Simulation summary

* Ga3BN3As in Cm, monoclinic, at 9 GPa: DFT (PBEsol) volume 11.5 Å³ per atom
* Nb2P3 in C2/m, monoclinic: r2SCAN meta-GGA volume 17.8 Å³ per atom
* C6H4BrPO2 in P1, triclinic, at 2 GPa: HSE06+D3 calculated band gap 3.42 eV
* V3S2Te4 in P3m1, trigonal, no spin: rev-vdW-DF2 density of states within about 0.4 eV of the Fermi level 0.936 states/eV per atom, energy relative to the ferromagnetic start 21.58 meV per V atom
* FeRhAg in P4/nmm, tetragonal: DFT-LDA (remark: not the ground state) density of states within about 0.2 eV of the Fermi level 1.092 states/eV per atom, spin polarisation near the Fermi level -7.02 %, largest spin moment on one atom 2.462 μB, magnetocrystalline anisotropy (positive for an easy axis) 0.048 meV/atom, magnetocrystalline anisotropy per volume (positive for an easy axis) 0.552 MJ/m³, orbital moment of the most magnetic element 0.089 μB
* Ti4Ta4TeSe3 in I4mm, tetragonal: r2SCAN+D3(BJ) (remark: doubtful) elastic constant C11 248.3 GPa, elastic constant C12 55.79 GPa, Poisson's ratio (Hill average) 0.227, longitudinal speed of sound in a polycrystal 3.804 km/s
* Sn2PtS6 in C2/m, monoclinic, at 6 GPa: optB88-vdW mean electron effective mass 0.42 electron masses
* ZrCoNi2Al4 in P4/mmm, tetragonal: PET-OMat-S (machine-learned potential) lowest optical phonon at the zone centre (negative if imaginary) 95.63 cm⁻¹
* MnPd2Pt9 in P4/mmm, tetragonal: r2SCAN meta-GGA (remark: doubtful) net magnetic moment 0.37 μB per atom
* Zr2RuGe2 in P4/mbm, +1% uniaxial strain along [110]: r2SCAN+SOC density of states within about 0.2 eV of the Fermi level 0.316 states/eV per atom, energy relative to the unstrained cell 1.386 meV/atom, uniaxial stress, positive in tension 2.552 GPa
* CsAgAu2Se2 in C2/m, monoclinic, -0.8% biaxial strain in the (001) plane: r2SCAN meta-GGA volume 32.3 Å³ per atom
* Cu3Te6BrCl2 in P1: r2SCAN meta-GGA density of states within about 0.4 eV of the Fermi level 0.251 states/eV per atom
* Fe3Ni in Immm, orthorhombic, at 8 GPa: DFT (PBEsol) net magnetic moment 1.99 μB per atom
* CaPS3 in R-3, rhombohedral, +4.5% uniaxial strain along [1-100], other dimensions held: rev-vdW-DF2 energy relative to the unstrained cell 9.746 meV/atom, uniaxial stress, positive in tension 2.855 GPa
* Ir5CoAl4 in P4/mmm, tetragonal, at 10 GPa: r2SCAN meta-GGA calculated band gap 0.00 eV
* MgBeZn2S4 in I-42m, tetragonal: r2SCAN meta-GGA volume 18.8 Å³ per atom